Ti(CH3)F3 + Al(CH3)3 → Ti(CH3)2F2 + Al(CH3)2F (gas-phase ligand exchange) | collision-limit rate theory on r²SCAN-D4//ωB97X-D3(BJ) (remark: not checked against measurements; no saddle was found, and the real rate may be far lower) | log10 of an upper bound on the rate constant in cm³ molecule⁻¹ s⁻¹ (100 °C, high-pressure limit) -10.3 | log10 of an upper bound on the rate constant in cm³ molecule⁻¹ s⁻¹ (200 °C, high-pressure limit) -10.0 | log10 of an upper bound on the rate constant in cm³ molecule⁻¹ s⁻¹ (300 °C, high-pressure limit) -9.8 | log10 of an upper bound on the rate constant in cm³ molecule⁻¹ s⁻¹ (400 °C, high-pressure limit) -9.7
gas-phase proton-transfer reaction Sc(CH3O)Cl2 + CH3OH → Sc(CH3O)2Cl + HCl | collision-limit rate theory on ωB97M-V//ωB97X-D3(BJ) (remark: this method missed its lab check on rates; no saddle was found, and the real rate may be far lower; the pair may be trapped as a complex) | log10 of an upper bound on the rate constant in cm³ molecule⁻¹ s⁻¹ (100 °C, high-pressure limit) -14.0 | log10 of an upper bound on the rate constant in cm³ molecule⁻¹ s⁻¹ (200 °C, high-pressure limit) -13.1 | log10 of an upper bound on the rate constant in cm³ molecule⁻¹ s⁻¹ (300 °C, high-pressure limit) -12.6 | log10 of an upper bound on the rate constant in cm³ molecule⁻¹ s⁻¹ (400 °C, high-pressure limit) -12.2
gas-phase protolysis Co(tmeda)Cl2 + CH3CH(CH3)OH → Co(CH3CH(CH3)O)(tmeda)Cl + HCl, tmeda: tetramethylethylenediamine | collision-limit rate theory on r²SCAN-D4//ωB97X-D3(BJ) (remark: the same calculation in ωB97M-V missed its lab check on rates; no saddle was found, and the real rate may be far lower) | log10 of an upper bound on the rate constant in cm³ molecule⁻¹ s⁻¹ (100 °C, high-pressure limit) -22.7 | log10 of an upper bound on the rate constant in cm³ molecule⁻¹ s⁻¹ (200 °C, high-pressure limit) -20.4 | log10 of an upper bound on the rate constant in cm³ molecule⁻¹ s⁻¹ (300 °C, high-pressure limit) -18.8 | log10 of an upper bound on the rate constant in cm³ molecule⁻¹ s⁻¹ (400 °C, high-pressure limit) -17.7
the gas-phase protolysis Sc(OH)Br2 + H2O → Sc(OH)2Br + HBr | collision-limit rate theory on PW6B95-D3(BJ)//ωB97X-D3(BJ) (remark: the same calculation in ωB97M-V missed its lab check on rates; no saddle was found, and the real rate may be far lower; the pair may be trapped as a complex) | log10 of an upper bound on the rate constant in cm³ molecule⁻¹ s⁻¹ (100 °C, high-pressure limit) -14.6 | log10 of an upper bound on the rate constant in cm³ molecule⁻¹ s⁻¹ (200 °C, high-pressure limit) -13.4 | log10 of an upper bound on the rate constant in cm³ molecule⁻¹ s⁻¹ (300 °C, high-pressure limit) -12.5 | log10 of an upper bound on the rate constant in cm³ molecule⁻¹ s⁻¹ (400 °C, high-pressure limit) -11.9